{"formula": "tetragonal CaZrSb", "sg": "I4/mmm", "xc": "DFT-r2SCAN", "ρ_calc [g/cm^3]": 5.21, "energy above the convex hull of competing phases [meV atom⁻¹]": 68, "crystal binding energy relative to isolated atoms [eV/atom]": 4.30, "N(EF) [per eV per atom]": 0.77}
{"formula": "orthorhombic Zn2SnSeSCl4", "sg": "Pcca", "xc": "r2SCAN+rVV10", "ρ_calc [g/cm^3]": 3.68, "energy above the convex hull of competing phases [meV atom⁻¹]": 38, "crystal binding energy relative to isolated atoms [eV/atom]": 3.06}
{"formula": "tetragonal SrCu9Ge4", "sg": "I4/mcm", "xc": "DFT-r2SCAN", "ρ_calc [g/cm^3]": 7.87, "energy above the convex hull of competing phases [meV atom⁻¹]": -24, "crystal binding energy relative to isolated atoms [eV/atom]": 3.91, "N(EF) [per eV per atom]": 0.18}
{"formula": "monoclinic Sc5O7", "sg": "C2/m", "xc": "DFT-r2SCAN", "ρ_calc [g/cm^3]": 4.27, "energy above the convex hull of competing phases [meV atom⁻¹]": 57, "crystal binding energy relative to isolated atoms [eV/atom]": 7.03, "N(EF) [per eV per atom]": 0.12}
{"formula": "trigonal HgB2S2", "sg": "P-3m1", "xc": "DFT-r2SCAN", "ρ_calc [g/cm^3]": 5.65, "energy above the convex hull of competing phases [meV atom⁻¹]": 41, "crystal binding energy relative to isolated atoms [eV/atom]": 4.07, "N(EF) [per eV per atom]": 0.02}
{"formula": "cubic Sc4SeS3", "sg": "Pm-3m", "xc": "DFT-r2SCAN", "ρ_calc [g/cm^3]": 4.01, "energy above the convex hull of competing phases [meV atom⁻¹]": 62, "crystal binding energy relative to isolated atoms [eV/atom]": 5.45, "N(EF) [per eV per atom]": 0.54}
{"formula": "Ta2NbN5", "sg": "Cmcm", "xc": "DFT-r2SCAN", "ρ_calc [g/cm^3]": 8.51, "energy above the convex hull of competing phases [meV atom⁻¹]": 3, "crystal binding energy relative to isolated atoms [eV/atom]": 6.96}
{"formula": "orthorhombic La2Ge3Te5Se5", "sg": "Pmn21", "xc": "vdW-DF3-opt2", "ρ_calc [g/cm^3]": 6.12, "energy above the convex hull of competing phases [meV atom⁻¹]": 41, "N(EF) [per eV per atom]": 0.17}
{"formula": "paramontroseite VO2", "xc": "DFT-r2SCAN", "ρ_calc [g/cm^3]": 4.35, "energy above the convex hull of competing phases [meV atom⁻¹]": 68, "crystal binding energy relative to isolated atoms [eV/atom]": 6.02, "N(EF) [per eV per atom]": 0.41, "measured": "density 4 g/cm³ (paramontroseite, orthorhombic); VO2 (P21/c): cohesive energy 5.96 eV per atom (heats of formation)"}
{"formula": "hexagonal CaMgB4", "sg": "P6/mmm", "xc": "DFT-r2SCAN", "ρ_calc [g/cm^3]": 2.76, "energy above the convex hull of competing phases [meV atom⁻¹]": 210, "crystal binding energy relative to isolated atoms [eV/atom]": 4.94, "N(EF) [per eV per atom]": 0.28}
{"formula": "trigonal B2P2O7F2", "sg": "P3", "xc": "DFT-r2SCAN", "ρ_calc [g/cm^3]": 2.78, "energy above the convex hull of competing phases [meV atom⁻¹]": 28, "crystal binding energy relative to isolated atoms [eV/atom]": 5.67}
{"formula": "TiNb4Al", "sg": "P4/mmm", "xc": "DFT (LDA)", "ρ_calc [g/cm^3]": 7.43, "energy above the convex hull of competing phases [meV atom⁻¹]": 78, "N(EF) [per eV per atom]": 0.94}